Q: What does GGA-PBEsol give for Mo2GeSi3 in P4mm, tetragonal?
A: The elastic constant C33 is 472.7 GPa, the elastic constant C44 is 193.5 GPa, the direction-averaged ω_p is 2.315 eV, the in-plane Drude plasma frequency is 2.129 eV, the Drude plasma energy ħω_p along the c axis is 2.648 eV and the direction-averaged resistivity scaling figure of merit (ρ_0λ) is 54.24 10⁻¹⁶ Ω m².

Task: estimate the GGA-PBEsol result for Ti2RuAl5 intermetallic in P4/mmm, tetragonal.
Answer: elastic constant C33 177.5 GPa, elastic constant C44 84.96 GPa, Poisson's ratio (Voigt–Reuss–Hill average) 0.284, longitudinal acoustic velocity (polycrystalline average) 6.859 km/s, aggregate shear-wave velocity V_S 3.767 km/s and θ_D from the mean sound velocity 505.7 K